MoGeSi (space group Cmmm), +2.4% uniaxial strain along [001]; PBE (remark: doubtful); density of states within about 0.2 eV of the Fermi energy 0.136 states/eV per atom
trigonal Be1 O2 Zn1 (space group P3m1), -1% strain applied along the [1-100] axis; PBE (remark: without LO-TO splitting); highest optical phonon frequency at Γ 822 cm^-1